Simulation summary

formula, space group, system, functional, remark, result
Li2PdPt, "R3m, rhombohedral", -, r2SCAN, -, shear modulus of elasticity 44 GPa; modulus of elasticity in tension 117 GPa
Tb2Ta3Si4, "P2_1/c, monoclinic", -, r2SCAN, 4f moments left out, magnetization M 0.00 Bohr magnetons per atom
α-AgSbS2, "C2/c, monoclinic", -, r2SCAN, -, lowest E_f (antisite pair) 1.30 eV
antiperovskite La3InN, "Pm-3m, cubic", (100) surface, r2SCAN+rVV10, -, surface energy γ 1.04 J/m²